Simulation summary

Mn5Ge2 [Ibam]
functional: DFT-r2SCAN
avg. on-site spring constant k of Mn: 100 N/m
avg. on-site spring constant k of Ge: 138 N/m

MnTiWO6 [P-31c]
functional: r²SCAN+U and HSE06
remark: has imaginary modes
optical dielectric constant: 5.17
index of refraction (n): 2.27
birefringence δ: 0.351
reflectance R (hν < Eg): 0.151
αe: 14.2 Å³ per formula unit
highest polar longitudinal optical phonon frequency: 767 cm-1